Simulation summary

Q: What does HSE06 on r²SCAN geometries give for a Ga atom (bonded to 5 O; 3.84 Å from the defect) at an O vacancy holding one H (charge +1; as H on metal; the missing O was bonded to 1 Ga and 3 Zn; nearest metals Ga at 1.7 Å, Zn at 2.1 Å, Zn at 2.1 Å, Zn at 2.3 Å and Ga at 3.0 Å) in amorphous In-Ga-Zn-O (In:Ga:Zn = 1:3:2) (remark: such values missed their lab check; a learned potential made the glass)?
A: The ⁷¹Ga NMR quadrupolar coupling parameter C_Q is -19.8 MHz.